Compound	System	Functional	Remark	Result
amorphous InGaO_x (In/Ga = 1/1)	O atom (bonded to 1 In and 2 Ga; 3.58 Å from the defect) at an O vacancy with one H 2.1 Å away (charge -1; as H on metal; the missing O was bonded to 2 In and 1 Ga; the metals nearest to the vacant site are Ga at 1.6 Å, In at 2.0 Å, In at 2.2 Å, In at 3.7 Å and Ga at 3.7 Å)	DFT (r2SCAN)	not checked against measurements; a learned potential made the glass; it may ionize in a larger cell; metals trap two of the electrons, and in HSE06 such forms are almost never as stable as charge +1; without the cell's charged background, about 0.2 eV higher per unit of positive charge; with the core hole its sign may differ	initial-state O 1s binding-energy shift (relative to its element's mean in the defect-free film) -0.08 eV; initial-state O 1s binding-energy shift (relative to the same atom without the defect) -0.04 eV
LaAlO<sub>3</sub> with an amorphous structure	reaction Al-O + H2 → Al-H + H-O of one molecule with one Al-O bond, for cleavage of one typical Al–O bond of length 1.81 Å, Al center bound to 5 O, departing O bound to 2 Al and 1 La, angles at O of 114° and 125° to the bond	r2SCAN+rVV10	barely checked against measurements; a learned potential made the glass; other bonds change too; probably about 0.2 eV too low, to judge by coupled cluster on molecules; the search is unsure in glasses with a metal; includes the molecule's move from another atom, where it may react more easily; the attacked bond doesn't fully break	activation barrier (from the molecule's lowest state beside the bond) 1.55 eV